First-principles data

When the point defect Cu_Ga in ordered Ga₀.₅Al₀.₅Sb in P4̄m2 (ordered alloy) is calculated with r2SCAN+rVV10 (remark: this charge state isn't settled), the net atomic charge of Cu from Bader analysis, defect charge state 0 is 0.02 e.